## Li2TaNbO6 in Amm2
PBEsol results
lattice constant a: 5.628 Å
lattice constant b: 6.562 Å
lattice constant c: 7.539 Å
density: 4.577 g/cm³
mean distance to the nearest neighbour: 1.897 Å

## HfNbN2 in P4/mmm
PET-OMAD-S (machine-learned potential) results
volume: 10.9 Å³/atom

## Y$_{2}$Ni$_{2}$BiSb in R3m, rhombohedral
GW (G0W0 from PBE) results
calculated smallest direct gap: 1.146 eV

## Mg$_{5}$ZnO$_{6}$ in C2/m, monoclinic, -1.2% uniaxial deformation along [100]
rigid-ion Morse (force field) results
energy relative to the unstrained cell: 1.096 meV/atom
uniaxial stress, positive in tension: -3.154 GPa

## V$_{3}$O$_{4}$ in Fd-3m, cubic
rev-vdW-DF2 results
remark: doubtful: it includes the strain energy of another functional's geometry
energy of formation: -2.22 eV/atom

## PbGe3 in P3m1
LAK results
density of states within about 0.2 eV of the Fermi level: 0.114 states/eV per atom

## ordered Sn$_{0.5}$Ge$_{0.5}$N in Ima2, orthorhombic, +3% equibiaxial strain in (010), other strain components zero
PBE results
mean distance to the nearest neighbour: 2.004 Å
shortest distance from N to its first shell of neighbours: 1.869 Å
longest distance from N to its first shell of neighbours: 1.962 Å

## orthorhombic SiSe$_{2}$, (100)-plane biaxial strain: +3%
LDA results
calculated smallest direct gap: 1.943 eV

## La$_{2}$ScTiO$_{6}$ in P4/mmm, tetragonal
MACE-MPA-0 (machine-learned potential) results
shear modulus (Hill average): 86.69 GPa
Young's modulus (Hill average): 224.2 GPa
elastic constant C11: 290.0 GPa
elastic constant C12: 139.2 GPa
elastic constant C13: 110.1 GPa
elastic constant C33: 326.5 GPa

## Ti$_{3}$Ta$_{3}$Al$_{2}$C$_{4}$ in P-3m1, trigonal
PET-MAD-S 1.6 (machine-learned potential) results
remark: without LO-TO splitting
top optical phonon: 680 cm-1

## GaBP2 in P-3m1, on the lattice of AlBP2
r2SCAN results
density of states within about 0.2 eV of the Fermi level: 0.281 states/eV per atom

## MgSnO2 in Amm2
PBE+D3(BJ) results
mean electron mass: 0.23 m_e